Simulation summary

[Mn(C₂H₅NO₂)(OH)(H₂O)₄]2+ in water (octahedral, quintet, ligand bound by 1 carboxyl O, protonated at amine N; ligand, in any protonation state: glycinate) was studied in B3LYP-D4/C-PCM with 12 explicit outer waters, where its mean bond length from Mn to the ligand's carboxyl O equals 1.931 Å, its mean bond length from Mn to hydroxide equals 1.831 Å, its mean bond length from Mn to water equals 2.140 Å, its number of hydrogen bonds donated to the outer waters equals 9 and its number of hydrogen bonds accepted from the outer waters equals 2.